Simulation summary

We ran vdW-DF3-opt2 on ordered Ta0.5Nb1.5Se [P4mm, tetragonal] ((001) in-plane biaxial strain of -1.5%) and found that its average volume per atom is 18.5 Å3/atom. We ran SCAN on LiTiNO [P-6m2] (remark: doubtful) and found that its effective mass of electrons is 0.71 m0. When Al2PbMn [I4/mmm, tetragonal] is calculated with LDA, the lowest zone-center optical phonon frequency (negative if imaginary) is 39.79 cm⁻¹. When Sn2Ir2Ag [P-3m1, trigonal] is calculated with PBEsol, the lowest zone-center optical phonon frequency (negative if imaginary) is 72.59 cm⁻¹, the phonon-limited in-plane resistivity ρab at room temperature is 12.45 uOhm cm, the 300 K lattice-scattering resistivity along c is 28.73 uOhm cm, the λe-ph is 0.459 and the electron MFP at room temperature is 7.942 nm. We ran PET-OMAD-S (machine-learned potential) on AlGa2P2As [Cm, monoclinic] and found that its ΔEf is -0.42 eV per atom. When RhNaS2 [R-3m, rhombohedral] is calculated with r2SCAN, the average volume per atom is 21.2 Å3/atom. When InSnAg4 [P4/mmm, tetragonal] is calculated with r2SCAN+SOC, the ΔEf is 0.02 eV per atom. We ran PBEsol on InYKCsCl6 [R3, rhombohedral] and found that its average volume per atom is 33.1 Å3/atom.